[ωB97X-D3(BJ)] gaseous ScCl3(OMe2)⁻, doublet, anion of: trichloro(dimethyl ether)scandium: maximum Cl-Sc-O angle = 130 degrees
[RPBE-D3//r2SCAN+rVV10] EtSH adsorbed on β-Si3N4(0001) with 6.0 F and 6.0 NH per nm², undissociated, 0.67 molecules/nm² (remark: not checked against measurements): E_ads (negative for stable adsorption) = -0.43 eV
[PBEsol on rescaled r2SCAN geometries] Co (space group Fm-3m), O-O pair (interstitial O), 108-site supercell, 3.66 Å apart, sharing 1 host neighbour, each O beside 6 Co (remark: not checked against measurements): Eb (positive if bound) = -0.078 eV
[r2SCAN meta-GGA] hydrogen interstitial close to the amorphous HfO2/amorphous InGaZn4O7 interface, distance to interface 2 = 6.4 Å, in a-InGaZn4O7, CN(O) = 1 at q = +1, CN(Ga) = 1 at q = -1 (remark: one site in one model; the same calculation in HSE06 missed its lab check): effective U for charge state 0 = -3.48 eV
[r2SCAN+rVV10] (Sc, Nb) co-doped SrTiO3 perovskite (1 Sc and 1 Nb on Ti sites per 8 f.u.), lowest-energy config. found, stress = 0, SG P1, pseudocubic a ≤ b ≤ c (remark: not checked against measurements; functionals give different space groups; omits the quantum motion that keeps real SrTiO3 non-polar; includes local shifts around the defects): mean Ti polar displacement along the a axis = 0.085 Å, mean Ti polar displacement ⟨ub⟩ = 0.029 Å, average polar shift of Ti in the c direction = 0.032 Å
[a mean-field microkinetic model on rev-vdW-DF2 (worse than guessing on published processes)] thermal ALD of Rh on Rh(211) using Rh(CH2CHCH2)3 and O2, doses: 10 Pa for 2 s then 100 Pa for 10 s, with 5 s purges (remark: this model missed its lab check; every site acts as a step edge in the model; the precursor already loosens a ligand as it lands; the model has no sink for the precursor's carbon, so any that stays limits growth; saturation is unsure, as dense layers rebuild the surface; no growth of Rh, with solid RhO2 favoured; that may be false, as this functional puts deposition too far uphill; not yet steady): net per-cycle Rh growth at 100 °C = 0.010 atoms/nm²
[DFT (PBEsol)] NH2/H-terminated AlN(10-10) (one NH2 on each surface Al, one H on each surface N), band of the symmetric N-H stretch of weakly hydrogen-bonded NH2 bonded to Al and Mo (one mode per cell) at the reacting site after the step N-H* + MoO2Cl2 → N-MoO2Cl* + HCl, simulation cell of 0.9 nm² (remark: not checked against measurements; the product may have lower forms; rough, from few k-points): in-plane infrared intensity Ix + Iy per cell = 250 km/mol
[ωB97M(2) with measured sublimation enthalpies and rev-vdW-DF2's formation energy of the solid] reaction 3 Rh(acac)(CO)2(g) + 4 SiH3CH3(g) → Rh3Si4(s) + 3 CH3CCH(g) + 3 CH2CO(g) + 9 CO(g) + 12 H2(g) + CH3(g), acac: acetylacetonate (remark: the same calculation in ωB97M-V missed its lab check): ΔHr at 298 K = 13.17 eV
[ωB97M-V//PBE0-D3(BJ)] gas-phase reaction ZrF4 → ZrF3 + F (remark: not checked against measurements): bond dissociation enthalpy, ΔH_298 = 651.7 kJ mol⁻¹, ΔG (298 K, 1 bar) = 608 kJ mol⁻¹, ΔG (500 K, 1 bar) = 578 kJ mol⁻¹, ΔG (700 K, 1 bar) = 549 kJ mol⁻¹
[ωB97M-V//r2SCAN+rVV10] MgO(s) (space group Fm-3m), etch reaction MgO(s) + 2 HCl(g) + TMEDA(g) → MgCl2(TMEDA)(g) + H2O(g) (TMEDA = tetramethylethylenediamine) (remark: only r2SCAN+rVV10 has a lab check's verdict): overall reaction energy per removed atom = -0.93 eV
[r2SCAN+rVV10] clean Ru(0001), reaction HexSH → C6H13S* + H* (by S-H scission; HexSH = hexanethiol), supercell area of 1.01 nm²: S–H separation at the saddle point for the bond that breaks = 1.43 Å, TS imaginary frequency (lower bound) = 85 1/cm
[LAK on r2SCAN geometries] amorphous oxide with a metal composition of In:Ga:Zn = 4:2:3, O atom (bonded to 2 In and 1 Zn at 1.86 to 2.05 Å), melt-quench model no. 6, without defects (remark: such values missed their lab check; a learned potential made the glass): electric quadrupole coupling constant C_Q of the O-17 nucleus = 5.11 MHz